First-principles data

When AgAuP2O4 (space group Pm) is calculated with optB88-vdW, the calculated band gap Eg is 0.3 eV.